* amorphous In-Ga-Zn-O (In:Ga:Zn = 3:1:1), O atom (bonded to 4 In at 2.13 to 2.35 Å), no defects, quench #8: r2SCAN with semicore states (remark: such values missed their lab check; a learned potential made the glass) ¹⁷O quadrupolar coupling constant C_Q 2.61 MHz